Calculated properties

## Ti2RuNiBi2 (I-42d)
HSE06 results
calculated minimum direct band gap: 0.855 eV
arithmetic mean of the Voigt and Reuss shear moduli: 54.78 GPa
modulus of elasticity (Hill average): 145.0 GPa
c11: 220.3 GPa
c12: 95.07 GPa
c13: 96.15 GPa

## C14H12CoN2O10 (P-1), under an applied pressure of 2 GPa
mTASK results
magnetic moment per atom: 0.1 μB/atom

## Sr2ZrPbO6 (Pmma)
TPSS results
remark: doubtful: it includes the strain energy of another functional's geometry
ΔE relative to the C2/m configuration: 2.496 meV per atom

## Cs3RbI4 (Im-3m)
PET-MAD-S 1.6 (machine-learned potential) results
arithmetic mean of the Voigt and Reuss shear moduli: 8.02 GPa
modulus of elasticity (Hill average): 19.73 GPa
c11: 26.28 GPa
c12: 5.12 GPa
c44: 6.66 GPa
Poisson's ratio (Hill): 0.230